binary-encounter-Bethe (BEB) theory on G0W0 levels//ωB97X-D3(BJ) run on gaseous HfS2, name: hafnium disulfide (remark: not checked against measurements) finished: Maxwellian electron-impact ionization rate coefficient at Te = 2 eV = 1.3e-15 m³/s, Maxwellian electron-impact ionization rate coefficient at Te = 3 eV = 8e-15 m³/s, Maxwellian electron-impact ionization rate coefficient at Te = 5 eV = 3.9e-14 m³/s, Maxwellian electron-impact ionization rate coefficient at Te = 10 eV = 1.5e-13 m³/s
CCSD(T)//ωB97X-D3(BJ) run on electron-impact ion-pair formation from gas-phase WF5(SH) giving WF4(SH)⁺ and F⁻ (remark: not checked against measurements; some of this molecule's thresholds have a large triples correction) finished: thermochemical threshold at 0 K = 9.66 eV
LAK on r²SCAN geometries run on amorphous In-Ga oxide (In:Ga = 1:2), O atom (bonded to 3 Ga; 3.46 Å from the defect) at an O vacancy (charge 0; the missing O was bonded to 3 Ga; nearest metals Ga at 1.6 Å, Ga at 1.7 Å, Ga at 2.3 Å, Ga at 2.9 Å and Ga at 3.1 Å) (remark: such values missed their lab check; a learned potential made the glass) finished: ¹⁷O C_Q = 4.54 MHz
PBEsol ΔSCF on r²SCAN geometries run on monoclinic zirconia (P21/c, #14), Ga on the Zr site adjacent to La on the Zr site, charge -2, atom: Ga with 6 O at 1.89 to 2.18 Å, part of the defect (remark: such values missed their lab check, which had only other elements) finished: ΔEB(Ga 2p) relative to Ga_Zr (q = -1) = -0.29 eV
HSE06 run on MgZnO2 (Pmc21), Cu on Mg's site, an ordered alloy (remark: this method missed its lab check on levels) finished: zero-phonon line for electron capture in charge state +1 = 3.19 eV, lattice relaxation energy for electron capture by the +1 charge state = 0.89 eV, ⟨ħω⟩ (e⁻ capture, initial q = +1) = 69 meV, lower bound on the Huang–Rhys factor S for electron capture in charge state +1 = 12.9, classical barrier for nonradiative electron capture in the +1 charge state = 1.48 eV, emission maximum assuming radiative electron capture by a center of charge +1 = 2.30 eV
HSE06 run on zinc-blende indium phosphide, Se on the P site, in its lowest form at each charge finished: formation energy relative to the unstrained crystal at -1.5% hydrostatic volume strain, charge +1, Fermi energy at the valence band edge = 57 meV, formation energy relative to the unstrained crystal at +1.5% hydrostatic volume strain, charge +1, Fermi energy at the valence band edge = -55 meV, ΔE_form (-2% biaxial strain, (001) plane, q = +1, EF at VBM) = 140 meV, ΔE_form (+2% biaxial strain, (001) plane, q = +1, EF at VBM) = 53 meV, change in defect formation energy at -1% strain under uniaxial stress along [110], charge state +1, Fermi level at the VBM = 68 meV, change in defect formation energy at +1% strain under uniaxial stress along [110], charge state +1, Fermi level at the VBM = 14 meV
r²SCAN on HSE06 geometries run on HfZrO4 (HZO) (Pc, #7), Y on the Zr site adjacent to the H interstitial, polar orthorhombic phase, Hf and Zr in alternate (001) planes, charge -1, spin 1/2, about C1 symmetry, nucleus: Zr with 7 O at 2.04 to 2.31 Å, 3.55 Å from the atom with the most spin (remark: hardly checked against measurements for such a metal; this charge is never the stable one; much of the isotropic part may be the PAW potential's error; the isotropic part is numerically unsure by about 3 MHz; the orbital term is left out, and may be large; the isotropic part lacks core polarization; in a test radical the isotropic part was over 25% off the all-electron value) finished: ⁹¹Zr isotropic hyperfine coupling constant = -8.66 MHz
r²SCAN run on cubic NiAl (nickel monoaluminide) (Pm-3m, #221), unsupported (111) film with a thickness of 1.07 nm, made, 13 atomic layers, both faces Al-terminated, with 7.1 N atoms/nm² adsorbed in an ordered layer on the top face, 300 K, current along [10-1] (remark: not checked against measurements) finished: electrical conductivity normalized to the bulk value for the same constant relaxation time = 0.258
r²SCAN on HSE06 geometries run on 4H-SiC (P63mc), Hg on Si's site, 4H polytype, charge +1, spin 3/2, on the hexagonal site of Si, about C3v symmetry, nucleus: Hg with 4 C at 2.18 to 2.19 Å, part of the defect, 2.18 Å from the atom with the most spin (remark: the isotropic part lacks core polarization) finished: ¹⁹⁹Hg isotropic hyperfine parameter a = -1047 MHz, anisotropic ¹⁹⁹Hg hyperfine constant b (A∥ = a + 2b) = 0.18 MHz
ωB97M-V/SMD//B3LYP-D4 run on wet chemical oxidation of the Si-Si bond of Si(SiH3)(OH)2-SiH3 (Si cluster model) with aqueous Cl2, 3 further explicit waters, etchant at 1 mol/L, one-step oxidation (remark: this method missed its lab check) finished: ΔGRC relative to isolated reactants (T = 25 °C) = 14.4 kJ/mol, GTS − G_reactants (separated reactants) for making 2 Si-Cl bonds and breaking Si-Si and Cl-Cl, at 25 °C = 68.9 kJ/mol, Gibbs energy ΔG of the post-reactive complex relative to the reactants at infinite separation (25 °C) = -408.7 kJ/mol
harmonic transition-state theory on rev-vdW-DF2 run on Al(CH3)ClF* → Al(CH3)F* + Cl* on D0₂₃-ZrAl3(110), Al-terminated (remark: this method missed its lab check on barriers) finished: log10(kf/s⁻¹) at 200 °C = 11.4, log10(kf/s⁻¹) at 300 °C = 11.6, log10(kf/s⁻¹) at 400 °C = 11.8, log10 kb (s⁻¹ per site, unit coverages) at 300 °C = 11.6, log10 of the reaction probability per gas-surface collision at 300 °C = 0.0
harmonic transition-state theory on rev-vdW-DF2 run on the reaction Ir(cod)(Cp)* → Ir(cod)* + (Cp)* on Ir(111) precovered with 1.2 (Cp) per nm², 1.61 nm² cell, cod: 1,5-cyclooctadiene (remark: this method missed its lab check on clean surfaces' barriers; DFT didn't follow the whole path; may be too fast, as any rise to the separated fragments isn't counted) finished: log10(kf/s⁻¹) at 200 °C = 1.1, log10(kf/s⁻¹) at 300 °C = 3.1, log10(kf/s⁻¹) at 400 °C = 4.5